| Formula | Case | Functional | Remark | Result |
|---|---|---|---|---|
| Ni on Ni(111) by thermal ALD, Ni(Me-amd)2/O2 | doses: 10 Pa for 2 s then 100 Pa for 10 s, with 5 s purges, Me-amd: N,N'-dimethylacetamidinate | a mean-field microkinetic model on optB88-vdW//rev-vdW-DF2 (worse than guessing on published processes) | this model missed its lab check; the growth of metal is probably false, as such processes give oxides; the model has no sink for the precursor's carbon, so any that stays limits growth; saturation is unsure, as dense layers rebuild the surface | lower bound of the atomic layer deposition temperature window, scanned over 50–400 °C 175 °C |
| thermal atomic layer deposition of W on W(110) from W(CO)6 and O3, with W(CO)6 dosed first | doses: 10 Pa for 2 s then 100 Pa for 10 s, with 5 s purges | a mean-field microkinetic model on optB88-vdW//rev-vdW-DF2 (worse than guessing on published processes) | this model missed its lab check; the growth of metal is probably false, as such processes give oxides; the model has no sink for the precursor's carbon, so any that stays limits growth; saturation is unsure, as dense layers rebuild the surface | lower bound of the atomic layer deposition temperature window, scanned over 50–400 °C 300 °C |
| thermal ALD of HfSi on Si-terminated HfSi(210) (axes b < c < a) from HfI4, then SiHCl3, then H2 | doses: 10 Pa for 2 s then 100 Pa for 10 s then 100 Pa for 10 s, with 5 s purges | a mean-field microkinetic model on optB88-vdW//rev-vdW-DF2 (worse than guessing on published processes) | this model missed its lab check; some by-products' volatility is assumed | lower bound of the atomic layer deposition temperature window, scanned over 50–400 °C 375 °C; highest temperature of the ALD window, scanned from 50 to 400 °C 400 °C |